Relaxed structures from a DFT study of interstitial H in amorphous In-Sn-Zn oxide (In:Sn:Zn = 4:1:1)

They can include metastable forms and reference structures, such as a clean host or a free molecule. Learned potentials proposed many of the starting structures, and made any amorphous part.

A periodic cell (HIn40O90Sn10Zn10, charge +1), relaxed in HSE06:
151
Lattice="12.444 0 0 0 12.444 0 0 0 12.444" pbc="T T T"
In 3.76 11.384 0.245
O 10.321 8.785 0.266
O 6.014 7.376 0.403
In 0.381 1.843 0.454
O 0.668 6.794 0.702
In 11.571 10.64 0.747
In 7.068 3.123 0.815
O 3.618 9.39 0.791
O 9.929 5.717 1.015
O 7.314 10.519 1.045
O 11.323 0.304 1.066
Zn 10.455 3.865 1.071
In 1.575 4.929 1.061
In 4.847 5.67 1.063
In 7.965 6.41 1.087
In 2.071 8.154 1.341
O 8.98 2.626 1.379
In 5.639 9.196 1.396
O 12.31 3.57 1.631
Zn 8.933 9.547 1.621
In 3.863 1.884 1.714
O 0.815 9.892 1.671
O 3.506 3.979 1.847
O 1.799 1.25 1.95
O 5.947 1.887 1.998
O 6.737 4.93 2.029
O 4.977 11.485 1.957
In 6.85 12.436 1.991
O 3.547 6.84 2.175
O 7.843 8.071 2.298
O 10.435 10.377 2.57
O 8.697 0.243 2.927
Zn 10.706 0.01 3.024
Zn 8.781 2.225 3.229
O 1.305 5.165 3.154
O 5.47 9.159 3.502
O 1.667 8.163 3.551
In 12.294 3.683 3.726
Sn 1.04 10.056 3.673
O 2.64 11.198 3.651
Sn 1.88 0.648 3.85
O 3.869 1.117 3.77
O 10.623 2.516 3.813
O 0.1 11.912 3.773
In 3.046 4.309 3.968
In 3.788 7.554 4.107
In 4.667 11.139 4.059
O 5.665 6.56 4.167
Sn 7.099 8.02 4.22
Zn 10.242 9.27 4.17
O 8.242 6.222 4.316
Zn 0.546 6.612 4.282
O 6.447 12.339 4.265
Sn 6.694 4.841 4.427
O 1.588 2.66 4.531
O 7.524 2.981 4.5
O 4.961 3.782 4.463
O 8.304 9.588 4.502
O 11.245 7.629 4.61
In 5.609 1.813 4.814
In 8.381 11.639 4.854
O 10.199 0.186 5.108
O 11.842 5.127 5.161
O 2.776 6.01 5.24
In 9.944 5.995 5.455
O 3.691 9.093 5.47
O 0.76 9.861 5.676
In 10.121 2.159 5.816
O 1.435 0.271 5.862
O 10.555 10.097 5.933
In 11.893 11.678 5.998
O 6.583 8.223 6.233
O 4.681 11.54 6.191
O 9.608 4.126 6.457
O 6.87 5.027 6.503
O 11.979 2.37 6.597
In 11.587 8.409 6.577
Zn 5.154 9.529 6.622
O 3.437 1.902 6.673
Sn 1.478 2.245 6.659
O 6.135 1.814 6.884
O 9.555 7.654 6.904
In 2.277 8.89 6.917
O 8.041 11.399 6.961
O 1.399 4.153 7.22
Zn 11.771 4.325 7.16
O 1.015 7.284 7.152
Sn 2.575 5.765 7.25
In 3.018 12.255 7.283
In 7.802 3.379 7.401
O 8.916 1.589 7.465
O 4.309 4.815 7.474
In 8.084 9.241 7.489
In 5.778 6.458 7.62
In 6.17 12.264 7.689
O 3.748 7.389 7.837
O 11.267 12.209 7.944
In 4.59 2.884 8.105
O 11.268 5.973 8.077
O 5.96 10.176 8.247
O 2.576 10.383 8.3
O 1.543 1.037 8.422
O 12.178 9.36 8.436
H 11.386 9.923 8.536
Sn 9.3 12.276 8.466
O 7.493 7.554 8.718
In 9.383 6.609 8.756
O 4.367 0.158 8.933
O 9.511 10.243 8.919
O 6.452 3.071 9.207
O 11.919 3.192 9.189
O 8.711 4.655 9.166
O 1.959 5.689 9.286
In 12.027 1.098 9.356
In 0.109 6.941 9.364
O 7.471 12.345 9.555
O 5.61 5.933 9.737
In 4.429 10.443 9.684
O 3.238 2.945 9.792
O 9.969 1.008 10.033
In 1.145 10.086 10.001
In 1.135 3.973 10.112
O 10.543 7.688 10.233
Zn 7.422 1.669 10.345
In 3.358 6.981 10.256
In 2.776 0.925 10.361
In 10.292 3.827 10.363
O 1.517 8.105 10.363
O 4.67 8.511 10.385
Sn 6.971 4.637 10.457
In 6.571 7.737 10.701
Sn 9.968 9.56 10.793
O 2.695 11.202 10.84
O 11.823 5.369 10.867
O 7.909 9.329 10.981
O 0.776 0.952 11.051
O 11.863 10.378 11.097
O 8.171 3.222 11.312
Zn 3.749 3.847 11.427
O 7.907 6.161 11.399
O 5.465 11.022 11.424
Sn 7.413 11.224 11.503
O 9.443 11.293 11.815
O 10.956 2.685 11.949
O 1.74 3.453 12.02
O 5.633 4.081 12.003
O 3.329 5.729 11.966
O 7.527 0.695 12.269
O 3.732 0.994 12.275
In 9.704 1.006 12.265
In 11.199 6.857 12.302

A periodic cell (HIn40O90Sn10Zn10, charge +1), relaxed in r2SCAN:
151
Lattice="12.444 0 0 0 12.444 0 0 0 12.444" pbc="T T T"
O 10.314 8.857 0.288
In 3.728 11.432 0.264
In 0.39 1.897 0.431
O 6.027 7.394 0.41
In 11.552 10.689 0.732
In 7.094 3.124 0.815
O 0.588 6.778 0.795
O 3.637 9.431 0.789
O 11.327 0.348 1.053
Zn 10.455 3.908 1.057
In 1.608 4.989 1.144
In 4.845 5.68 1.057
O 9.895 5.74 1.09
In 7.938 6.449 1.112
In 2.053 8.177 1.145
O 7.358 10.561 1.081
O 9.018 2.639 1.4
In 5.653 9.24 1.384
O 12.303 3.624 1.621
O 0.827 9.931 1.567
In 3.894 1.895 1.703
Zn 8.968 9.577 1.678
O 1.817 1.262 1.896
O 3.511 3.985 1.863
O 4.987 11.522 1.95
In 6.867 0.019 2.018
O 6.743 4.914 2.02
O 5.978 1.921 2.058
O 3.469 6.829 2.083
O 7.839 8.136 2.321
O 10.45 10.377 2.663
O 8.736 0.266 2.946
Zn 10.734 0.091 3.032
Zn 8.815 2.252 3.254
O 1.312 5.192 3.272
O 1.653 8.141 3.456
O 5.445 9.17 3.499
O 2.638 11.188 3.536
Sn 1.038 10.024 3.589
In 12.278 3.725 3.7
O 0.097 11.93 3.708
Sn 1.874 0.629 3.799
O 3.859 1.129 3.758
O 10.701 2.399 3.829
In 3.065 4.234 3.987
O 5.653 6.552 4.008
In 3.737 7.565 4.044
In 4.642 11.118 4.056
Sn 7.059 8.012 4.227
O 8.227 6.207 4.262
Zn 10.254 9.255 4.275
O 6.458 12.316 4.253
O 5.004 3.72 4.437
Sn 6.681 4.835 4.383
O 1.515 2.613 4.531
Zn 0.585 6.655 4.476
O 7.602 2.99 4.552
O 11.193 7.584 4.659
O 8.287 9.542 4.701
In 5.632 1.781 4.806
In 8.394 11.638 4.846
O 10.213 0.151 5.176
O 11.774 5.023 5.231
O 3.119 5.898 5.222
In 9.901 5.969 5.428
O 3.605 9.089 5.477
O 0.737 9.887 5.589
O 1.482 0.215 5.824
In 10.193 2.163 5.853
In 11.936 11.63 5.908
O 10.569 10.032 6.078
O 6.454 8.152 6.233
O 4.69 11.552 6.161
O 6.859 5.032 6.478
O 1.078 7.098 6.459
O 3.439 1.914 6.633
Sn 1.457 2.195 6.628
O 9.672 4.107 6.559
In 11.536 8.269 6.711
Zn 5.033 9.492 6.659
O 6.156 1.827 6.882
O 11.953 1.91 6.891
O 9.423 7.607 6.857
In 2.117 8.874 6.938
O 8.024 11.427 6.957
O 1.323 4.118 7.133
Zn 11.756 4.456 7.249
Sn 2.538 5.75 7.161
In 3.032 12.23 7.269
In 7.786 3.366 7.371
In 8.047 9.24 7.377
O 8.948 1.57 7.477
O 4.27 4.822 7.562
In 5.738 6.463 7.601
In 6.148 12.264 7.663
O 3.624 7.402 7.893
O 11.335 6.231 8.029
O 11.366 11.913 8.031
In 4.562 2.862 8.114
O 5.947 10.174 8.214
O 2.668 10.38 8.306
O 1.586 0.998 8.414
O 0.269 8.919 8.391
H 11.35 11 8.377
Sn 9.218 12.277 8.499
O 7.463 7.607 8.72
In 9.353 6.656 8.753
O 4.394 0.227 8.925
O 9.463 10.267 8.911
O 11.865 3.373 9.124
O 8.674 4.697 9.133
In 12.043 1.237 9.2
O 6.423 3.075 9.219
O 1.826 5.78 9.21
In 0.092 7.062 9.566
O 7.434 12.375 9.591
O 5.585 5.968 9.741
In 4.441 10.469 9.694
O 3.177 2.998 9.785
O 10.061 0.997 9.963
In 1.205 10.013 10.025
In 1.103 4.048 10.163
In 3.375 6.973 10.202
In 2.754 0.955 10.341
O 10.498 7.725 10.264
Zn 7.289 1.693 10.386
In 10.233 3.891 10.376
O 4.667 8.54 10.402
Sn 6.951 4.664 10.453
In 6.572 7.772 10.696
O 1.58 8.099 10.779
Sn 9.964 9.609 10.775
O 11.764 5.425 10.912
O 2.679 11.255 10.851
O 0.742 1.123 10.967
O 7.912 9.358 11.026
O 11.863 10.408 11.032
O 8.188 3.233 11.29
Zn 3.736 3.837 11.437
O 7.923 6.173 11.4
O 5.458 11.04 11.457
Sn 7.407 11.254 11.536
O 9.451 11.359 11.806
O 10.954 2.737 11.928
O 3.341 5.726 11.924
O 5.631 4.063 12
O 1.739 3.518 12.062
O 3.776 1.054 12.236
In 9.717 1.051 12.228
O 7.511 0.756 12.274
In 11.151 6.9 12.384

A periodic cell (HIn40O90Sn10Zn10, charge +1), relaxed in HSE06:
151
Lattice="12.444 0 0 0 12.444 0 0 0 12.444" pbc="T T T"
In 3.76 11.405 0.237
O 10.334 8.845 0.265
In 0.38 1.891 0.433
O 6.028 7.413 0.419
In 11.579 10.659 0.719
In 7.085 3.15 0.826
O 0.627 6.782 0.779
O 3.639 9.423 0.8
O 11.324 0.317 1.032
In 4.845 5.693 1.039
Zn 10.438 3.895 1.075
In 1.581 4.967 1.145
O 9.899 5.742 1.056
In 7.94 6.446 1.11
O 7.343 10.545 1.063
In 2.074 8.165 1.236
O 8.991 2.636 1.4
In 5.647 9.23 1.412
O 12.292 3.61 1.632
O 0.834 9.917 1.6
In 3.875 1.895 1.694
Zn 8.962 9.566 1.656
O 3.494 3.986 1.848
O 1.795 1.294 1.922
O 4.998 11.51 1.946
In 6.869 0.016 1.999
O 5.96 1.901 1.993
O 6.729 4.938 2.007
O 3.519 6.839 2.118
O 7.859 8.109 2.332
O 10.462 10.36 2.625
O 8.72 0.25 2.947
Zn 10.717 0.01 3.003
Zn 8.817 2.239 3.255
O 1.307 5.187 3.262
O 1.677 8.155 3.478
O 5.467 9.181 3.518
Sn 1.081 10.041 3.604
O 2.658 11.22 3.571
In 12.281 3.725 3.712
O 0.115 11.926 3.705
Sn 1.877 0.651 3.811
O 3.854 1.165 3.752
O 10.672 2.464 3.857
In 3.063 4.234 3.967
In 4.666 11.137 4.048
O 5.676 6.567 4.064
In 3.759 7.543 4.081
Sn 7.082 8.021 4.24
O 8.228 6.209 4.313
Zn 10.253 9.245 4.255
O 6.456 12.344 4.254
O 5 3.738 4.425
Sn 6.68 4.847 4.421
O 1.519 2.626 4.545
O 7.569 3.001 4.524
Zn 0.589 6.645 4.503
O 8.296 9.57 4.627
O 11.194 7.58 4.684
In 5.634 1.804 4.8
In 8.388 11.645 4.856
O 10.215 0.164 5.155
O 11.77 5.022 5.233
O 3.099 5.877 5.22
In 9.911 5.97 5.459
O 3.603 9.057 5.491
O 0.758 9.902 5.582
O 1.455 0.243 5.828
In 10.19 2.168 5.858
In 11.932 11.626 5.877
O 10.589 10.044 6.038
O 6.488 8.175 6.243
O 4.674 11.546 6.156
O 6.841 5.019 6.503
O 1.091 7.093 6.481
Sn 1.456 2.205 6.642
O 9.637 4.108 6.554
Zn 5.042 9.494 6.642
O 3.423 1.904 6.665
In 11.521 8.294 6.708
O 6.14 1.824 6.879
O 11.948 2.038 6.899
O 9.43 7.638 6.885
In 2.112 8.867 6.934
O 8.015 11.422 6.958
O 1.349 4.12 7.152
Zn 11.767 4.418 7.249
Sn 2.548 5.747 7.165
In 3.018 12.23 7.266
In 7.784 3.364 7.388
In 8.017 9.244 7.446
O 8.937 1.568 7.464
O 4.27 4.817 7.567
In 5.738 6.455 7.623
In 6.133 12.265 7.655
O 3.637 7.383 7.89
O 11.324 6.202 8.023
O 11.344 11.959 7.99
In 4.561 2.868 8.115
O 5.945 10.183 8.209
O 2.66 10.373 8.288
H 11.337 11.051 8.34
O 1.56 0.993 8.415
O 0.251 8.923 8.366
Sn 9.205 12.286 8.493
O 7.462 7.59 8.735
In 9.36 6.656 8.755
O 4.376 0.201 8.915
O 9.469 10.287 8.907
In 12.039 1.241 9.225
O 6.435 3.084 9.209
O 11.878 3.363 9.18
O 8.7 4.706 9.17
O 1.833 5.774 9.21
In 0.085 7.055 9.527
O 7.433 12.38 9.577
O 5.606 5.955 9.741
In 4.437 10.46 9.678
O 3.188 2.973 9.794
O 10.064 0.973 9.956
In 1.202 10.002 10.005
In 1.119 4.057 10.156
In 3.359 6.989 10.202
O 10.501 7.736 10.238
In 2.743 0.937 10.344
Zn 7.289 1.689 10.395
In 10.251 3.915 10.406
O 4.675 8.532 10.378
Sn 6.959 4.659 10.458
In 6.568 7.763 10.708
O 1.565 8.089 10.702
Sn 9.973 9.607 10.762
O 2.682 11.232 10.835
O 11.762 5.446 10.913
O 0.742 1.111 10.982
O 7.918 9.352 10.998
O 11.873 10.392 11.027
O 8.171 3.232 11.3
Zn 3.738 3.858 11.425
O 7.895 6.17 11.418
O 5.468 11.049 11.421
Sn 7.413 11.234 11.523
O 9.45 11.336 11.789
O 10.932 2.721 11.938
O 3.358 5.742 11.915
O 5.633 4.067 11.995
O 1.72 3.531 12.052
In 9.718 1.026 12.216
O 7.535 0.72 12.262
O 3.728 1.015 12.253
In 11.177 6.902 12.386

A periodic cell (HIn40O90Sn10Zn10, charge -1), relaxed in r2SCAN:
151
Lattice="12.444 0 0 0 12.444 0 0 0 12.444" pbc="T T T"
O 10.325 8.825 0.19
O 5.947 7.308 0.343
In 3.758 11.361 0.264
In 0.406 1.884 0.434
In 11.568 10.671 0.682
In 7.089 3.075 0.825
O 0.631 6.794 0.753
O 3.647 9.368 0.817
O 11.36 0.364 1.007
O 9.919 5.692 1.004
Zn 10.483 3.862 1.118
In 1.602 4.973 1.121
In 4.84 5.644 1.088
In 7.962 6.393 1.109
O 7.389 10.466 1.051
In 2.048 8.168 1.347
O 9.019 2.593 1.356
In 5.673 9.131 1.446
O 12.358 3.609 1.638
O 0.825 9.93 1.64
In 3.926 1.86 1.698
Zn 8.996 9.37 1.721
O 3.531 3.955 1.848
O 1.858 1.242 1.892
O 6.771 4.881 2.049
O 5.01 11.463 1.956
In 6.899 12.368 2.015
O 6.002 1.854 2.077
O 3.514 6.824 2.177
O 7.521 8.067 2.247
O 10.483 10.51 2.5
H 9.97 8.035 2.658
Zn 10.721 0.014 2.938
O 8.737 0.249 2.9
Zn 8.801 2.198 3.211
O 1.352 5.24 3.257
O 1.624 8.175 3.581
O 5.347 9.143 3.578
O 2.624 11.173 3.63
In 12.334 3.78 3.735
Sn 0.972 10.069 3.675
O 0.108 12.004 3.71
Sn 1.908 0.648 3.803
O 3.912 1.072 3.761
O 10.552 2.803 3.773
In 3.112 4.271 3.963
Zn 10.227 9.054 3.954
O 5.66 6.523 4.112
In 3.751 7.576 4.129
In 4.665 11.149 4.067
Sn 7.04 8.005 4.266
O 6.519 12.279 4.279
O 5.046 3.714 4.422
Sn 6.741 4.838 4.439
O 8.276 6.257 4.371
O 8.259 9.55 4.388
O 1.611 2.655 4.498
O 7.628 2.973 4.557
Zn 0.628 6.654 4.694
In 5.711 1.77 4.767
O 11.305 7.686 4.942
In 8.547 11.556 4.856
O 10.206 0.408 5.021
O 11.851 5.086 5.266
O 3.099 5.892 5.251
In 10.002 6.085 5.569
O 3.517 9.064 5.568
O 10.425 10.329 5.581
O 0.632 9.993 5.691
O 1.465 0.277 5.822
In 10.077 2.341 5.766
In 11.864 11.878 5.896
O 4.68 11.521 6.19
O 6.468 8.213 6.267
O 6.85 5.035 6.521
O 3.453 1.879 6.643
Sn 1.488 2.235 6.622
O 11.968 2.287 6.592
O 9.586 4.221 6.558
O 1.136 7.015 6.68
In 11.284 8.825 6.721
Zn 4.982 9.473 6.677
O 6.153 1.82 6.875
O 8.028 11.42 6.941
O 9.416 7.822 6.995
In 2.01 8.862 6.969
O 1.42 4.108 7.249
Zn 11.803 4.331 7.216
Sn 2.62 5.731 7.226
In 3.007 12.223 7.263
In 7.771 3.382 7.431
O 8.943 1.626 7.456
O 4.325 4.763 7.57
In 7.883 9.268 7.611
In 5.729 6.439 7.662
In 6.17 12.267 7.651
O 3.724 7.372 7.941
O 11.269 12.158 7.908
O 11.218 6.018 8.033
In 4.575 2.807 8.129
O 5.933 10.165 8.237
O 0.146 8.966 8.329
O 2.629 10.371 8.305
O 1.549 1.01 8.395
Sn 9.297 12.294 8.436
In 9.335 6.621 8.77
O 7.395 7.496 8.76
O 9.468 10.241 8.845
O 4.377 0.195 8.921
O 11.893 3.233 9.148
O 6.421 3.034 9.246
O 8.652 4.659 9.173
In 12.027 1.116 9.284
O 1.877 5.742 9.256
In 0.074 7.01 9.346
O 7.464 12.342 9.539
In 4.414 10.455 9.7
O 3.203 2.95 9.801
O 5.541 5.903 9.816
O 9.983 1.05 10
In 1.148 10.037 9.964
In 1.1 4.017 10.133
O 10.523 7.711 10.192
In 3.334 6.985 10.266
In 2.765 0.92 10.358
Zn 7.381 1.643 10.359
In 10.261 3.847 10.361
O 4.648 8.536 10.415
Sn 6.939 4.623 10.489
O 1.506 8.089 10.575
In 6.534 7.721 10.74
Sn 9.981 9.598 10.709
O 11.791 5.397 10.852
O 7.902 9.328 10.916
O 2.674 11.209 10.857
O 0.764 1.007 11.009
O 11.862 10.443 11.009
O 8.172 3.197 11.312
Zn 3.729 3.842 11.432
O 7.929 6.145 11.409
O 5.467 11.037 11.43
Sn 7.422 11.205 11.527
O 9.456 11.336 11.74
O 10.98 2.736 11.944
O 1.741 3.48 12.037
O 5.614 4.025 12.04
O 3.304 5.71 11.982
O 3.792 0.988 12.249
In 9.715 1.041 12.228
O 7.508 0.702 12.273
In 11.189 6.88 12.315

A periodic cell (HIn40O90Sn10Zn10, charge -1), relaxed in HSE06:
151
Lattice="12.444 0 0 0 12.444 0 0 0 12.444" pbc="T T T"
O 10.347 8.814 0.169
In 3.795 11.34 0.243
O 5.939 7.329 0.345
In 0.397 1.883 0.435
O 0.66 6.797 0.74
In 11.583 10.653 0.675
In 7.085 3.106 0.841
O 3.651 9.37 0.837
O 11.356 0.35 0.984
O 9.914 5.698 0.98
O 7.381 10.456 1.042
Zn 10.465 3.859 1.12
In 1.588 4.961 1.126
In 4.835 5.659 1.068
In 7.96 6.399 1.116
O 9.001 2.59 1.364
In 2.062 8.163 1.385
In 5.674 9.124 1.474
O 12.343 3.6 1.643
In 3.912 1.863 1.691
Zn 8.998 9.362 1.716
O 0.831 9.922 1.654
O 3.525 3.959 1.839
O 1.84 1.278 1.915
O 5.988 1.841 2.016
O 6.755 4.906 2.033
O 5.027 11.459 1.952
In 6.907 12.374 2.001
O 3.537 6.832 2.193
O 7.501 8.052 2.26
O 10.501 10.497 2.478
H 9.953 8.005 2.637
O 8.729 0.239 2.913
Zn 10.718 12.428 2.924
Zn 8.813 2.194 3.225
O 1.349 5.226 3.247
O 1.632 8.191 3.59
O 5.347 9.152 3.599
In 12.334 3.776 3.738
Sn 1.003 10.089 3.672
O 2.64 11.199 3.65
O 0.124 12.006 3.708
Sn 1.911 0.666 3.812
O 3.909 1.1 3.753
O 10.544 2.83 3.807
Zn 10.223 9.04 3.941
In 3.107 4.269 3.951
In 3.76 7.562 4.148
In 4.684 11.172 4.055
O 5.669 6.537 4.157
Sn 7.046 8.017 4.278
O 6.513 12.308 4.279
O 5.039 3.726 4.417
O 8.262 6.261 4.404
O 8.251 9.572 4.356
O 1.608 2.659 4.511
O 7.596 2.991 4.532
Sn 6.729 4.85 4.471
Zn 0.622 6.66 4.711
In 5.708 1.788 4.771
In 8.544 11.561 4.863
O 10.206 0.415 5.02
O 11.292 7.687 4.972
O 11.841 5.097 5.247
O 3.087 5.877 5.245
In 9.996 6.081 5.572
O 3.506 9.023 5.59
O 10.419 10.34 5.581
O 0.626 10.003 5.665
O 1.455 0.29 5.823
In 10.094 2.34 5.789
In 11.857 11.872 5.883
O 4.669 11.513 6.181
O 6.492 8.236 6.272
O 9.564 4.223 6.549
O 6.837 5.022 6.543
Sn 1.488 2.233 6.635
O 11.977 2.335 6.599
O 3.442 1.87 6.668
O 1.16 7.008 6.7
In 11.245 8.844 6.723
Zn 4.986 9.471 6.662
O 6.141 1.811 6.877
In 1.976 8.875 6.949
O 8.024 11.424 6.942
O 9.41 7.825 7.015
O 1.441 4.109 7.234
Zn 11.835 4.353 7.198
Sn 2.639 5.726 7.225
In 3.005 12.223 7.262
In 7.776 3.383 7.445
O 8.938 1.633 7.455
O 4.327 4.747 7.575
In 7.873 9.27 7.641
In 6.164 12.262 7.645
In 5.735 6.423 7.69
O 11.255 12.193 7.886
O 11.214 6.006 8.043
O 3.753 7.334 7.952
In 4.578 2.803 8.134
O 5.929 10.173 8.23
O 0.126 8.973 8.302
O 2.616 10.364 8.287
O 1.539 1.002 8.395
Sn 9.292 12.3 8.433
In 9.338 6.625 8.775
O 7.396 7.49 8.768
O 9.464 10.253 8.849
O 4.367 0.173 8.913
O 6.435 3.046 9.237
O 11.912 3.227 9.178
O 8.68 4.666 9.207
In 12.027 1.115 9.291
O 1.877 5.731 9.252
In 0.074 7.01 9.319
O 7.469 12.347 9.525
In 4.415 10.447 9.687
O 3.217 2.924 9.812
O 5.568 5.888 9.818
In 1.152 10.028 9.948
O 9.996 1.024 9.997
In 1.102 4.029 10.143
In 3.329 6.99 10.249
O 10.526 7.718 10.172
In 2.759 0.904 10.362
Zn 7.371 1.636 10.367
In 10.288 3.865 10.368
O 4.652 8.528 10.396
Sn 6.951 4.616 10.501
O 1.505 8.083 10.513
In 6.53 7.714 10.748
Sn 9.99 9.593 10.702
O 2.682 11.19 10.843
O 11.79 5.412 10.856
O 7.909 9.318 10.905
O 0.766 1.015 11.012
O 11.877 10.421 11.005
O 8.152 3.189 11.326
Zn 3.734 3.86 11.419
O 7.904 6.142 11.432
O 5.483 11.044 11.399
Sn 7.435 11.183 11.524
O 9.462 11.314 11.726
O 10.959 2.731 11.944
O 1.725 3.497 12.037
O 5.616 4.031 12.038
O 3.316 5.723 11.963
In 9.716 1.027 12.214
O 7.536 0.664 12.264
O 3.751 0.955 12.267
In 11.206 6.88 12.324

A periodic cell (HIn40O90Sn10Zn10, charge -1), relaxed in r2SCAN:
151
Lattice="12.444 0 0 0 12.444 0 0 0 12.444" pbc="T T T"
O 10.299 8.717 0.166
In 3.702 11.313 0.229
In 0.4 1.792 0.445
O 6.018 7.162 0.385
In 11.673 10.511 0.564
O 0.634 6.687 0.752
O 3.728 9.324 0.818
O 11.38 0.19 0.865
In 7.135 3.019 0.903
O 7.172 10.422 0.996
In 4.852 5.495 1.108
O 9.967 5.612 1.058
In 8.014 6.321 1.113
In 1.559 4.843 1.153
Zn 10.473 3.748 1.292
In 2.129 8.046 1.261
O 9.039 2.401 1.401
In 5.663 8.927 1.447
O 0.995 9.851 1.369
Zn 8.886 9.527 1.526
In 3.961 1.664 1.732
O 12.373 3.452 1.725
O 1.888 1.105 1.834
O 3.529 3.823 1.841
O 4.781 11.767 1.946
In 6.816 12.327 1.985
O 6.842 4.827 2.099
O 6.03 1.848 2.179
O 3.651 6.811 2.156
O 7.765 8.054 2.223
O 10.452 10.32 2.331
Zn 10.689 12.295 2.702
O 8.736 0.002 2.768
Zn 8.903 1.949 3.283
O 1.375 5.161 3.273
O 1.718 8.058 3.529
O 5.465 9.213 3.536
Sn 0.8 9.863 3.533
O 10.339 3.224 3.742
O 2.419 11.118 3.657
O 12.246 0.218 3.759
Sn 1.794 0.619 3.777
In 12.32 3.72 3.824
O 3.833 1.039 3.862
In 3.134 4.167 3.959
Zn 10.457 9.358 4.02
In 4.516 11.175 4.014
O 5.765 6.561 4.079
In 3.806 7.497 4.131
Sn 7.158 8.039 4.247
O 6.462 12.244 4.227
O 5.106 3.717 4.396
Sn 6.811 4.836 4.423
O 8.347 6.289 4.401
O 8.467 9.531 4.356
O 1.622 2.626 4.523
O 7.681 2.95 4.602
Zn 0.687 6.653 4.672
In 5.717 1.763 4.75
In 8.426 11.56 4.848
O 9.711 0.74 5.019
O 11.321 7.879 4.952
O 11.873 5.169 5.273
O 3.191 5.791 5.261
O 3.586 8.991 5.548
In 10.079 6.246 5.6
O 10.532 10.649 5.585
In 9.837 2.664 5.73
In 11.568 0.035 5.782
O 1.403 0.156 5.835
O 0.802 9.924 5.864
H 1.08 10.855 5.967
O 6.565 8.288 6.22
O 4.659 11.504 6.163
O 11.887 2.212 6.274
O 6.824 5.032 6.52
Sn 1.425 2.171 6.617
O 1.195 6.943 6.65
Zn 5.072 9.519 6.567
O 3.39 1.848 6.652
O 9.564 4.445 6.693
In 11.267 9.114 6.798
O 6.119 1.805 6.883
O 9.49 7.94 7.049
In 2.16 8.712 7.045
O 7.987 11.444 6.952
Zn 11.778 4.38 7.214
Sn 2.618 5.62 7.214
O 1.34 4.038 7.251
In 2.991 12.199 7.262
In 7.674 3.41 7.535
O 8.953 1.774 7.584
O 4.316 4.68 7.629
In 5.708 6.386 7.688
In 7.872 9.263 7.679
In 6.124 12.256 7.662
O 11.186 12.24 7.863
O 11.239 6.046 8.019
O 3.73 7.286 7.955
In 4.519 2.709 8.174
O 5.912 10.145 8.235
O 2.666 10.323 8.307
O 1.474 0.977 8.377
O 0.178 8.909 8.354
Sn 9.237 12.356 8.431
In 9.338 6.552 8.725
O 7.383 7.426 8.731
O 9.46 10.269 8.836
O 4.344 0.234 8.895
O 11.85 3.148 9.094
O 8.615 4.614 9.228
O 1.863 5.683 9.24
O 6.356 2.992 9.315
In 11.993 1.026 9.361
In 0.073 6.977 9.354
O 7.421 12.334 9.542
In 4.379 10.342 9.681
O 3.139 2.915 9.82
O 5.543 5.846 9.853
In 1.144 9.963 9.969
O 9.958 0.985 10.064
In 1.068 3.951 10.104
O 10.488 7.657 10.172
In 3.341 6.862 10.296
In 2.748 0.87 10.35
Zn 7.262 1.605 10.438
In 10.237 3.735 10.383
O 4.644 8.441 10.451
Sn 6.928 4.566 10.558
O 1.528 8.021 10.603
In 6.539 7.634 10.746
Sn 9.925 9.535 10.686
O 11.767 5.32 10.805
O 2.646 11.153 10.836
O 7.841 9.284 10.861
O 11.795 10.402 10.899
O 0.762 0.906 11.024
O 5.392 11.06 11.347
O 8.163 3.139 11.368
O 7.962 6.092 11.421
Zn 3.685 3.672 11.534
Sn 7.339 11.17 11.465
O 9.357 11.226 11.786
O 10.97 2.677 11.996
O 1.669 3.414 12.027
O 3.308 5.603 12.01
O 5.62 3.937 12.1
O 3.808 1 12.183
In 9.684 0.957 12.234
O 7.434 0.642 12.276
In 11.193 6.771 12.284
